CrSe2, two-dimensional (2D) nanosheet | PBE | magnetic moment 0.7 μB per atom
MgNaP (P63mc, #186) | LDA | average volume per atom 23 Å³ per atom